Formula & Space group & Method & Result \\
\hline
CaMn3(P2O7)2 & P21/c & r2SCAN+U & m*_DOS (electrons) 0.32 m_e; effective density of states in the conduction band at room temperature 4.5e+18 cm^-3; energy distance to the next-lowest conduction band with the same spin orientation 0.79 eV; energy offset to the CBM of the other spin channel 0.19 eV; hole effective mass 20 m_e; density of states effective mass of holes 11 m_e \\
SrAg₂O₂ & #141 & r²SCAN & m*_DOS (electrons) 1.3 m_e; effective density of states in the conduction band at room temperature 3.6e+19 cm^-3; energy of the next conduction band above the lowest one 0.56 eV; hole effective mass 1.5 m_e; density of states effective mass of holes 2.4 m_e; 300 K effective density of valence-band states NV 9.4e+19 cm^-3 \\
CsB3H8 & Cmcm & r²SCAN & m*_DOS (electrons) 1.3 m_e; effective density of states in the conduction band at room temperature 3.6e+19 cm^-3; energy of the next conduction band above the lowest one 0.27 eV; hole effective mass 3.5 m_e; density of states effective mass of holes 12 m_e; 300 K effective density of valence-band states NV 1e+21 cm^-3 \\
KYP2O7 & P21/c & r²SCAN & m*_DOS (electrons) 0.56 m_e; effective density of states in the conduction band at room temperature 1.1e+19 cm^-3; energy of the next conduction band above the lowest one 0.91 eV; hole effective mass 5.5 m_e; density of states effective mass of holes 5.4 m_e; 300 K effective density of valence-band states NV 3.1e+20 cm^-3 \\